Compound	Case	Functional	Remark	Result
amorphous In-Zn oxide (In:Zn = 2:1)	O atom (bonded to 2 In and 1 Zn; 3.08 Å from the defect) at an O vacancy holding two H (charge 0; as two H on metals; the missing O was bonded to 4 In; nearest metals In at 1.7 Å, In at 2.4 Å, In at 2.4 Å, In at 2.8 Å and Zn at 3.7 Å)	HSE06 on r2SCAN geometries	such values missed their lab check; a learned potential made the glass; includes a lasting rearrangement of the glass	¹⁷O QCC (C_Q) 4.85 MHz
amorphous oxide of Ga and Zn in the atomic ratio 5:1	O atom (bonded to 3 Ga; 3.76 Å from the defect) at interstitial H (charge -1; as a hydroxyl; nearest metals Ga at 2.4 Å, Ga at 2.6 Å, Zn at 2.7 Å, Ga at 3.0 Å and Ga at 3.2 Å)	r²SCAN	such values missed their lab check; a learned potential made the glass; metals trap two of the electrons; includes a lasting rearrangement of the glass	¹⁷O QCC (C_Q) -5.22 MHz; EFG asymmetry parameter η 0.87
amorphous In-Ga-Zn oxide (In:Ga:Zn = 3:1:1)	O atom (bonded to 2 In, 1 Ga and 1 Zn at 1.92 to 2.21 Å), defect-free, quenched sample 6	LAK on r2SCAN geometries	such values missed their lab check; a learned potential made the glass	¹⁷O QCC (C_Q) 1.59 MHz
a-InGaZnO (In:Ga:Zn = 1:2:1)	O atom (bonded to 2 Ga and 1 Zn; 3.82 Å from the defect) at an O vacancy with two H 2.2 and 4.7 Å away (charge +2; as one H on metal and a hydroxyl; the missing O was bonded to 2 In, 1 Ga and 1 Zn; the metals nearest to the vacant site are Zn at 2.0 Å, Ga at 2.1 Å, In at 2.5 Å, In at 2.9 Å and Ga at 3.2 Å)	HSE06 on r2SCAN geometries	such values missed their lab check; a learned potential made the glass	¹⁷O QCC (C_Q) 5.28 MHz
non-crystalline Ga2O3	O atom (bonded to 3 Ga; 2.74 Å from the defect) at an O vacancy (charge +2; the missing O was bonded to 4 Ga; nearest metals Ga at 2.1 Å, Ga at 2.2 Å, Ga at 2.3 Å, Ga at 2.5 Å and Ga at 3.4 Å)	LAK on r2SCAN geometries	such values missed their lab check; a learned potential made the glass	¹⁷O QCC (C_Q) 5.10 MHz
non-crystalline InGaZnO4	O atom (bonded to 2 In and 2 Zn; 2.29 Å from the defect) at an O vacancy (charge +2; the missing O was bonded to 4 Zn; nearest metals Zn at 2.3 Å, Zn at 2.4 Å, Zn at 2.4 Å, Zn at 3.3 Å and Zn at 3.4 Å)	LAK on r2SCAN geometries	such values missed their lab check; a learned potential made the glass	¹⁷O QCC (C_Q) -3.22 MHz
amorphous oxide of In and Ga in the atomic ratio 1:1	O atom (bonded to 3 Ga; 2.00 Å from the defect) at an O vacancy (charge +2; the missing O was bonded to 3 Ga; nearest metals Ga at 2.0 Å, Ga at 2.2 Å, Ga at 2.3 Å, Ga at 3.2 Å and In at 3.5 Å)	r²SCAN	such values missed their lab check; a learned potential made the glass	¹⁷O QCC (C_Q) 5.00 MHz; EFG asymmetry parameter η 0.73
amorphous oxide of In and Zn in the atomic ratio 1:1	O atom (bonded to 3 In and 1 Zn; 3.69 Å from the defect) at interstitial H (charge +1; as a hydroxyl; nearest metals In at 2.6 Å, In at 2.6 Å, In at 2.8 Å, Zn at 2.9 Å and Zn at 3.1 Å)	LAK on r2SCAN geometries	such values missed their lab check; a learned potential made the glass	¹⁷O QCC (C_Q) -2.90 MHz
a-InGaZnO (In:Ga:Zn = 2:1:3)	O atom (bonded to 2 In, 1 Ga and 1 Zn at 1.87 to 2.25 Å), quenched structure 5, no defects	LAK on r2SCAN geometries	such values missed their lab check; a learned potential made the glass	¹⁷O QCC (C_Q) 3.01 MHz
amorphous Ga-Zn oxide (Ga:Zn = 1:1)	O atom (bonded to 2 Ga and 2 Zn; to 2 Ga and 1 Zn without the defect; 3.11 Å from the defect) at interstitial H (charge +1; as a hydroxyl; nearest metals Zn at 2.2 Å, Zn at 2.5 Å, Ga at 2.7 Å, Zn at 2.7 Å and Ga at 2.8 Å)	r²SCAN	such values missed their lab check; a learned potential made the glass; includes a lasting rearrangement of the glass	¹⁷O QCC (C_Q) 4.10 MHz; EFG asymmetry parameter η 0.48
amorphous oxide of In and Zn in the atomic ratio 1:2	O atom (bonded to 4 In; 2.62 Å from the defect) at an O vacancy (charge +2; the missing O was bonded to 2 In and 2 Zn; nearest metals In at 2.4 Å, In at 2.4 Å, Zn at 2.5 Å, Zn at 2.5 Å and Zn at 2.8 Å)	LAK on r2SCAN geometries	such values missed their lab check; a learned potential made the glass; includes a lasting rearrangement of the glass	¹⁷O QCC (C_Q) 2.23 MHz
amorphous In-Ga oxide (In:Ga = 1:2)	O atom (bonded to 2 In and 2 Ga at 1.92 to 2.27 Å), defect-free, quenched sample 5	LAK on r2SCAN geometries	such values missed their lab check; a learned potential made the glass; the sign means little, as η is near 1	¹⁷O QCC (C_Q) 1.10 MHz
amorphous oxide of In and Ga in the atomic ratio 2:1	O atom (bonded to 3 In at 2.08 to 2.10 Å), quenched structure 5, no defects	r2SCAN with semicore states	such values missed their lab check; a learned potential made the glass	¹⁷O QCC (C_Q) 4.44 MHz
amorphous oxide of Ga and Zn in the atomic ratio 1:5	O atom (bonded to 2 Ga and 1 Zn; 2.88 Å from the defect) at an O vacancy holding one H (charge +1; as H on metal; the missing O was bonded to 2 Ga and 1 Zn; nearest metals Ga at 1.9 Å, Ga at 2.0 Å, Zn at 2.6 Å, Zn at 3.0 Å and Zn at 3.4 Å)	LAK on r2SCAN geometries	such values missed their lab check; a learned potential made the glass	¹⁷O QCC (C_Q) -3.80 MHz
a-InGaZnO (In:Ga:Zn = 10:1:1)	O atom (bonded to 5 In at 2.17 to 2.56 Å), quenched structure 5, no defects	r2SCAN with semicore states	such values missed their lab check; a learned potential made the glass	¹⁷O QCC (C_Q) 2.72 MHz
amorphous In-Zn oxide (In:Zn = 1:3)	O atom (bonded to 4 Zn; 3.33 Å from the defect) at an O vacancy holding one H (charge -1; as H on metal; the missing O was bonded to 3 In and 1 Zn; nearest metals Zn at 1.8 Å, In at 1.9 Å, Zn at 2.0 Å, In at 2.8 Å and In at 3.7 Å)	LAK on r2SCAN geometries	such values missed their lab check; a learned potential made the glass; it may ionize in a larger cell; metals trap two of the electrons, and in HSE06 such forms are almost never as stable as charge +1; includes a lasting rearrangement of the glass	¹⁷O QCC (C_Q) -2.06 MHz
amorphous oxide of In and Zn in the atomic ratio 1:5	O atom (of a hydroxyl; neighbours Zn at 2.04 Å (which has 4 O), Zn at 2.06 Å (4 O), In at 2.47 Å (6 O); H at 0.989 Å; 0.99 Å from the defect) at interstitial H (charge +1; as a hydroxyl; nearest metals Zn at 2.4 Å, Zn at 2.4 Å, Zn at 2.5 Å, In at 2.7 Å and Zn at 2.7 Å)	r²SCAN	such values missed their lab check; a learned potential made the glass	¹⁷O QCC (C_Q) -4.06 MHz; EFG asymmetry parameter η 0.50
a-InGaZnO (In:Ga:Zn = 3:2:1)	O atom (bonded to 3 In and 1 Ga at 1.91 to 2.29 Å), quenched structure 7, no defects	r2SCAN with semicore states	such values missed their lab check; a learned potential made the glass	¹⁷O QCC (C_Q) 3.11 MHz
a-InGaZnO (In:Ga:Zn = 1:1:2)	O atom (bonded to 1 In, 1 Ga and 2 Zn; to 1 Ga and 2 Zn without the defect; 1.99 Å from the defect) at an O vacancy (charge +2; the missing O was bonded to 2 In and 2 Zn; nearest metals Zn at 1.8 Å, In at 2.3 Å, In at 2.3 Å, Zn at 2.8 Å and Ga at 3.3 Å)	LAK on r2SCAN geometries	such values missed their lab check; a learned potential made the glass	¹⁷O QCC (C_Q) -3.82 MHz
a-InGaZnO (In:Ga:Zn = 2:3:1)	O atom (bonded to 2 Ga and 1 Zn; 2.74 Å from the defect) at an O vacancy holding one H (charge +1; as H on metal; the missing O was bonded to 2 Ga and 1 Zn; nearest metals Ga at 1.7 Å, Zn at 2.2 Å, Ga at 2.2 Å, Zn at 2.8 Å and Ga at 3.2 Å)	r²SCAN	such values missed their lab check; a learned potential made the glass; includes a lasting rearrangement of the glass	¹⁷O QCC (C_Q) 4.79 MHz; EFG asymmetry parameter η 0.54
amorphous oxide of Ga and Zn in the atomic ratio 2:1	O atom (bonded to 2 Ga and 1 Zn; 3.82 Å from the defect) at an O vacancy holding one H (charge -1; as H on metal; the missing O was bonded to 3 Ga; nearest metals Ga at 1.7 Å, Ga at 1.8 Å, Ga at 2.2 Å, Zn at 2.9 Å and Ga at 3.1 Å)	LAK on r2SCAN geometries	such values missed their lab check; a learned potential made the glass; metals trap two of the electrons	¹⁷O QCC (C_Q) 4.97 MHz
amorphous oxide of In and Ga in the atomic ratio 3:1	O atom (neighbours Ga at 1.91 Å (which has 5 O), In at 2.07 Å (5 O), In at 2.17 Å (5 O); 2.17 Å from the defect) at an O vacancy (charge 0; the missing O was bonded to 3 In and 1 Ga; nearest metals In at 1.8 Å, In at 2.0 Å, Ga at 2.1 Å, In at 2.7 Å and Ga at 3.7 Å)	HSE06 on r2SCAN geometries	such values missed their lab check; a learned potential made the glass; it may ionize in a larger cell	¹⁷O QCC (C_Q) 6.60 MHz; EFG asymmetry parameter η 0.27
amorphous oxide of Ga and Zn in the atomic ratio 1:2	O atom (bonded to 3 Zn; 2.99 Å from the defect) at interstitial H (charge +1; as a hydroxyl; nearest metals Zn at 2.3 Å, Zn at 2.4 Å, Ga at 2.6 Å, Zn at 2.7 Å and Zn at 3.1 Å)	r²SCAN	such values missed their lab check; a learned potential made the glass; includes a lasting rearrangement of the glass; the sign means little, as η is near 1	¹⁷O QCC (C_Q) 4.74 MHz; EFG asymmetry parameter η 0.96
amorphous In-Ga-Zn oxide (In:Ga:Zn = 1:4:1)	O atom (bonded to 1 Ga and 3 Zn; 2.85 Å from the defect) at interstitial H (charge -1; as a hydroxyl; nearest metals Ga at 2.4 Å, Ga at 2.5 Å, Ga at 2.6 Å, Ga at 3.0 Å and In at 3.1 Å)	r²SCAN	such values missed their lab check; a learned potential made the glass; metals trap two of the electrons, and in HSE06 such forms are almost never as stable as charge +1	¹⁷O QCC (C_Q) -3.59 MHz; EFG asymmetry parameter η 0.74